compound  symmetry  case  method  remark  result
atomic F adsorbed on Al-terminated γ-TiAl(110) precovered with 17.5 Al per nm²  -  1.37 nm² cell  rev-vdW-DF2  -  d(F_ads–Al_surf), shortest 1.90 Å
amorphous 2:1:3 indium-gallium-zinc oxide  -  O atom (bonded to 4 Zn; 3.12 Å from the defect) at an O vacancy (charge 0; the missing O was bonded to 1 In, 1 Ga and 2 Zn; nearest metals Zn at 1.6 Å, Zn at 1.6 Å, In at 2.0 Å, Ga at 2.3 Å and Zn at 3.3 Å)  DFT (r2SCAN)  not checked against measurements; a learned potential made the glass; with the core hole its sign may differ  ΔEB(O 1s, initial state) with respect to the pristine-film O average -0.18 eV; initial-state ΔBE(O 1s) vs. the same atom without the defect 0.24 eV
zinc-blende GaP  No. 216  vacancy on the P sublattice, net spin 1 μB at charge +2 and 0 μB at charge +1  DFT (r2SCAN)  one charge is never the lowest (negative U); one charge would lose its carrier to a band; such barriers missed their lab check, and real ones can be far lower  classical activation energy for hole capture at charge +1, from the CC diagram 0.24 eV
oxidative attack of aqueous H2O2, accompanied by the F⁻ ion, on the Si–Ge bond of the SiGe model cluster SiH(GeH3)2-GeH3  -  3 further explicit waters, etchant at 1 mol/L, its parts already together, multistep oxidation  r2SCAN-D4/SMD//B3LYP-D4  this method missed its lab check; ωB97M-V's barriers for Ge and SiGe are far above those from measured etch rates  Gibbs free energy barrier at 25 °C (largest rise from the reactants or any preceding minimum) 71.4 kJ/mol; log10 k (Eyring, per bond, k in s⁻¹, 25 °C, 1 M preassociated etchant) 0.3
Ti2AlN  P63/mmc  F migration by the interstitial mechanism, in the slowest direction, along [001]  RPBE + harmonic transition-state theory on rescaled r2SCAN geometries and vibrations  not checked against measurements; one saddle of the network is mostly a move of host atoms, with an assumed prefactor  base-10 logarithm of the diffusivity D (m²/s) at 100 °C -71.6; base-10 logarithm of the diffusivity D (m²/s) at 400 °C -42.0; base-10 logarithm of the diffusivity D (m²/s) at 800 °C -28.3; apparent activation energy of the diffusion coefficient at 400 °C 4.91 eV; log10 D0 (D0 in m²/s, T = 400 °C) -5.2
α-cristobalite SiO2(101) surface with 4.9 single silanol groups/nm²  -  reaction O-Pd(acac)* + HCOOH → O-Pd(O2CH)* + Hacac (co-reactant's ligand exchange; following O-H* + Pd(acac)2 → O-Pd(acac)* + Hacac; the grafted Pd is bonded to one O and one OH of the surface), 1.63 nm² cell  r2SCAN+rVV10  charges from the smooth valence density  atoms-in-molecules (Bader) charge on the reacting palladium in the activated complex 0.99 e; atoms-in-molecules (Bader) charge on the reacting hydrogen in the activated complex 0.67 e
β-Si3N4(0001) with NH2 and NH coverages of 6.0 and 6.0 nm⁻²  -  band of the scissor of NH2 bonded to Si (3 modes per cell) at the reacting site before the step N-H* + SiPh(OMe)3 → N-SiPh(OMe)2* + MeOH, 1.5 nm² cell  DFT (PBEsol)  such values missed their lab check in r2SCAN+rVV10  intensity-weighted band centre (harmonic) 1442 cm^-1
gaseous Al(SiH3)  -  name: (silyl)aluminium  binary-encounter-Bethe (BEB) theory on G0W0 levels//ωB97X-D3(BJ)  not checked against measurements  position of the maximum in the electron ionisation cross-section 48 eV
TiN  No. 225  close-packed step with a square microfacet (A-step) on the Ti termination of the (111) surface, unreconstructed, one layer high, from the vicinal (223) surface with terraces 12.0 Å wide, second lowest-energy edge termination in PBEsol at midway chemical potentials, whose least coordinated atom is Ti with 3 neighbours, with 0.33 more N atoms per period than the crystal and its terraces would have, for the Ti atom with 5 neighbours within 2.53 Å  DFT (PBEsol)  -  outward relaxation perpendicular to the vicinal surface relative to the bulk-terminated position -0.02 Å; mean bond strain with respect to the bulk crystal -0.5 %; εd − EF (occupied states only) -3.17 eV
bixbyite In2O3  -  substitutional Rh on the In site, charge +2, spin 1, on the In site with 6 O at a mean 2.18 Å, about Ci symmetry, nucleus: In with 6 O at 2.10 to 2.45 Å, 3.39 Å from the atom with the most spin, mean of 2 alike  DD-PBE0 on HSE06 geometries  -  CQ(¹¹⁵In) 248 MHz; net unpaired spin inside the atomic Voronoi polyhedron 0.006 electrons
third transition state in the aqueous cleavage of the Ge-Ge bond of Ge(OGeH3)3-GeH3 (a cluster model of germanium under its native oxide) by HF2⁻  -  3 further explicit waters, etchant at 1 mol/L, associative path; at this point: H transfer  B3LYP-D4/C-PCM  -  Ge(central)–Ge(leaving) bond length 4.538 Å; magnitude of the imaginary wavenumber 420 cm^-1
reaction Ru(C2H5)Cp(CO)2* → Ru(CH3CH)Cp(CO)2* + H* on Ru(10-15) precovered with 8.9 O per nm²  -  1.69 nm² cell  rev-vdW-DF2  the layer has a lower arrangement that the search missed; the layer rearranges into a higher form than its reference, and a lower one may exist; the search may have missed a lower arrangement of the layer  C-H bond length in the transition state (breaking bond) 1.49 Å; TS imaginary mode frequency with a frozen slab (absolute value) 698 cm^-1; q_Bader(ads) at the TS 0.31 e; zero-point energy contribution to the forward activation barrier -0.13 eV
gaseous BCl(OiPr)  -  name: chloro(isopropoxo)boron  G0W0@ωB97X-D3(BJ)//ωB97X-D3(BJ)  not checked against measurements  vertical ionization energy from occupied level 13 (counted from the HOMO, degenerate levels as one) 15.7 eV; vertical ionization energy from occupied level 14 (counted from the HOMO, degenerate levels as one) 16.3 eV; vertical ionization energy from occupied level 15 (counted from the HOMO, degenerate levels as one) 18.4 eV; vertical ionization energy from occupied level 16 (counted from the HOMO, degenerate levels as one) 20.5 eV; vertical ionization energy from occupied level 17 (counted from the HOMO, degenerate levels as one) 23.1 eV; vertical ionization energy from occupied level 18 (counted from the HOMO, degenerate levels as one) 25.4 eV
zinc-blende GaAs  F-43m  interstitial W, charge +1, spin 1/2, about C3v symmetry, nucleus: Ga with 4 As at 2.37 to 2.48 Å and 1 W at 2.74 Å, 2.74 Å from the atom with the most spin  PBEsol on HSE06 geometries  -  net unpaired spin inside the atomic Voronoi polyhedron 0.027 electrons
monoclinic ZrO2  No. 14  complex formed by substitutional Ga on the Zr site and a F interstitial defect, charge -1, spin 1/2, about C1 symmetry, nucleus: O with 1 O at 2.07 Å and 3 Zr at 2.22 to 2.27 Å, part of the defect and with the most spin  r2SCAN on HSE06 geometries  this charge is never the stable one  ¹⁷O quadrupole coupling constant -8.67 MHz; net unpaired spin inside the atomic Voronoi polyhedron 0.596 electrons
aq. HO2⁻ oxidation of Si(SiH3)F2-SiH3 (Si-Si bond, Si cluster model)  -  1 further explicit water, etchant at 1 mol/L, an alternative to the lowest path found, multistep oxidation  DLPNO-CCSD(T)/CBS//B3LYP-D4 plus ωB97M-V/SMD solvation  this method missed its lab check; rough, as a constrained structure stands in for a saddle; with so few waters the barrier may be far off  Gibbs free energy barrier at 25 °C (largest rise from the reactants or any preceding minimum) 28.1 kJ/mol
amorphous Ga-Zn mixed oxide with a molar Ga-to-Zn ratio of 1:2  -  O atom (bonded to 1 Ga and 2 Zn; to 1 Ga and 3 Zn without the defect; 2.11 Å from the defect) at an O vacancy (charge +2; the missing O was bonded to 1 Ga and 3 Zn; nearest metals Zn at 2.1 Å, Ga at 2.3 Å, Zn at 2.5 Å, Zn at 2.7 Å and Zn at 2.9 Å)  DFT (r2SCAN)  not checked against measurements; a learned potential made the glass; includes a lasting rearrangement of the glass; without the cell's charged background, about 0.2 eV higher per unit of positive charge; with the core hole its sign may differ  ΔEB(O 1s, initial state) with respect to the pristine-film O average 0.36 eV; initial-state ΔBE(O 1s) vs. the same atom without the defect 0.27 eV
gas-phase ligand-exchange TS for CuI + SiCl4 → CuCl + SiCl3I  -  singlet path  ωB97X-D3(BJ)  -  incipient Si–I bond distance 3.30 Å; Mayer bond index for the forming Si-I bond 0.20
hydroxylated monoclinic HfO2 (001) with a bridging OH density of 7.6 nm⁻²  -  reaction O-H* + SiH(NMe2)3 → O-SiH(NMe2)2* + HNMe2 (first ligand exchange), 1.06 nm² cell  HSE06-D3(BJ)//r2SCAN+rVV10  r2SCAN+rVV10 missed its lab check on barriers  activation energy from the adsorbed state 0.22 eV; energy of the activated complex with the isolated reactants taken as zero -1.02 eV; activation barrier for the reverse reaction, starting from the adsorbed products 0.20 eV
polar orthorhombic (Pca21) ZrO2 with Ge on 6.25% of the cation sites and Ce on 6.25% of the cation sites  -  stress-free, one quasi-random Zr28Ge2Ce2O64 cell, single domain, axis 1 the long one and 3 along the polarization as counted from fluorite  hybrid DFT (HSE06)  not checked against measurements; the polar phase is strongly distorted  piezoelectric modulus e33 -2.35 C/m2; piezoelectric modulus e31 -1.99 C/m2; piezoelectric modulus e32 -3.07 C/m2; piezoelectric modulus e15 -0.88 C/m2; piezoelectric modulus e24 1.26 C/m2
amorphous 1:2:1 indium-gallium-zinc oxide  -  In atom (bonded to 4 O; 2.56 Å from the defect) at interstitial H (charge +1; as a hydroxyl; nearest metals Ga at 2.4 Å, Ga at 2.5 Å, In at 2.6 Å, Ga at 2.7 Å and In at 3.0 Å)  DFT (r2SCAN)  such values missed their lab check, which had only other elements; a learned potential made the glass  ¹¹⁵In nuclear quadrupole coupling constant (C_Q) -284 MHz; η (EFG) 0.35
one C atom on free-standing monolayer 1H-WS2 with two S vacancies, one in each face and as close as they can be  -  -  transition-state theory on rev-vdW-DF2 on r2SCAN+rVV10 geometries  not checked against measurements; bonds of the sheet break open; only between two bound sites, not for getting free; leaving the opening costs more; rough, by a factor of ten or more; no tunnelling  common logarithm of the rate per second of passage over the barrier through the sheet, from where it lands, at 25 °C 3.5; common logarithm of the rate per second of passage over the barrier through the sheet, from where it lands, at 400 °C 8.8
Zn-doped γ-InSe (space group R3m), 2% Zn on the In sublattice, 3.4×10²⁰ cm⁻³  -  bulk layered crystal, periodic array of neutral dopants, site beside 3 Se and 1 In (in its layer's lower half, along z), at the undoped r2SCAN+rVV10 lattice, site symmetry 3m, no spin-orbit coupling  TASK on r2SCAN+rVV10 geometries  not checked against measurements; another form is close in energy, and other methods may prefer it  number of free holes contributed by each dopant atom 1
thermal atomic layer deposition of rhodium on Rh(211) with Rh(EtCp)(chd) as the precursor and H2 as the co-reactant  -  doses: 10 Pa for 2 s then 100 Pa for 10 s, with 5 s purges, chd: 1,3-cyclohexadiene  a mean-field microkinetic model on optB88-vdW//rev-vdW-DF2 (worse than guessing on published processes)  this model missed its lab check; every site acts as a step edge in the model; the precursor already loosens a ligand as it lands; the model has no sink for the precursor's carbon, so any that stays limits growth  ALD window lower temperature limit, 50–400 °C scan 325 °C
amorphous In-Ga-Zn oxide (In:Ga:Zn = 3:2:1)  -  Ga atom (bonded to 5 O; 4.00 Å from the defect) at interstitial H (charge -1; as a hydroxyl; nearest metals Ga at 2.4 Å, In at 2.5 Å, In at 2.8 Å, In at 3.0 Å and In at 3.6 Å)  HSE06 on r2SCAN geometries  such values missed their lab check; a learned potential made the glass; it may ionize in a larger cell; metals trap two of the electrons, and in HSE06 such forms are almost never as stable as charge +1  C_Q (e²qQ/h) of ⁷¹Ga 24.1 MHz
Fe on Ga's site with added H near the interface of SiO2 on the polar faces of GaN  -  3.2 Å into the GaN from interface 1, the Ga face, (0001), of GaN against SiO2  hybrid DFT (HSE06)  one site in one model; its depth differs with its charge; this method missed its lab check  Fermi-contact term A_iso for Fe-57, atom of highest spin density, q = +1 -5.2 MHz
outward diffusion of N at the Si/Ti-terminated TiSi(210) surface  -  axes b < c < a, the most weakly bound atom of an adsorbed layer of 5.1 N atoms/nm² (5 per cell), with the others left on the surface, from its most stable site 2.15 to 4.3 Å deep to that up to 2.15 Å deep  r2SCAN+rVV10 + harmonic transition-state theory on rescaled rev-vdW-DF2 geometries and vibrations  not checked against measurements  common logarithm of the first-order rate constant (s⁻¹) at 200 °C 1.2; common logarithm of the first-order rate constant (s⁻¹) at 300 °C 3.2; common logarithm of the first-order rate constant (s⁻¹) at 400 °C 4.7
SiHCl3 adsorbate on RuSi(110) in the CsCl structure, terminated by both Ru and Si, carrying 12.3 preadsorbed F per nm²  -  0.97 nm² cell  rev-vdW-DF2  the surface itself rearranges; the layer rearranges into a lower form than its reference; may include a further rebuilding of the surface  maximum Cl-Si bond length within the adsorbate 2.08 Å; intra-adsorbate Si–H bond length 1.47 Å
4H-SiC  -  substitutional Ta on the Si site, 4H polytype, quasi-cubic (k) Si site, charge +1  PBEsol (partly with r2SCAN force constants) + T-matrix  not checked against measurements; the defect's scattering is probably a little low; a charged defect's resonance can depend on the cell's size; from a small supercell, whose images affect the defect strongly  minimum resonant phonon-scattering frequency, sharp or broad, from the phase shifts δ(ω) 3.4 THz
cubic Sc2O3  -  Sc-vacancy-assisted migration of Sc-site Ti, path: the lowest for long-range travel, charge -2  hybrid DFT (HSE06)  a rival form or path lies close; not checked against measurements  ΔP_min, lowest principal value of the transition-state elastic dipole tensor less the orientational average of the ground-state one (P > 0 for expansion) -4.7 eV; second-largest eigenvalue of the migration dipole tensor P_sad − ⟨Pgs⟩, ground state averaged over its orientations, positive sign for dilation 8.5 eV; ΔP_max, largest principal elastic dipole of the transition state after subtracting the orientation-averaged ground-state dipole (positive for dilatation of the crystal) 17.8 eV
wurtzite AlN  No. 186  complex formed by substitutional Hf on the Al site and substitutional Hf on the Al site, in its lowest form at each charge  hybrid DFT (HSE06)  the spin is unsure; not checked against measurements  Fermi level above EV at which the stable charge state changes between +1 and 0, for a hydrostatic volume change of -1.5% 4.395 eV; Fermi level above EV at which the stable charge state changes between +1 and 0, for a hydrostatic volume change of +1.5% 4.375 eV; (+1/0) charge transition level above the VBM at +2% biaxial strain in the (001) plane 4.081 eV; (+1/0) charge transition level above the VBM at -1% strain under uniaxial stress along [100], most favorable defect orientation 4.418 eV; (+1/0) charge transition level above the VBM at +1% strain under uniaxial stress along [100], most favorable defect orientation 4.310 eV
reaction AlH(N(CH3)2)2* → Al(N(CH3)2)2* + H* on Al-terminated Ni2Al3(10-11)  -  -  rev-vdW-DF2  this method puts whole depositions too far uphill  energy change of the surface reaction, each species adsorbed on its own 0.36 eV